{"compound": "CaSm4CdNi2O12", "space_group": "P-1", "method": "HSE06", "remark": "4f levels left out", "calculated electronic band gap [eV]": 2.43}
{"compound": "lead dioxide", "space_group": "P-3m1", "measured": "PbO2 (P42/mnm): density 9.38 g/cm³ (298 K), cohesive energy 970.7 kJ/mol (298 K)", "method": "r2SCAN", "density [g cm⁻³]": 8.72, "E_coh per atom [eV per atom]": 3.65}
{"compound": "silica(310)", "space_group": "Im-3m", "measured": "SiO2 (amorphous): ionisation energy 9.4 eV", "method": "r2SCAN", "E_vac − E_VBM [eV]": 6.36}
{"compound": "Fe3Sn", "space_group": "R-3m", "method": "r2SCAN", "formation energy per atom [eV per atom]": 0.07}